DFT results

Ca3V10O25 (space group P1) | r2SCAN+U | volume per atom: 12.6 A^3/atom
GeNb2Se4 (space group P21/c, No. 14) | r2SCAN+rVV10 | volume per atom: 22.1 A^3/atom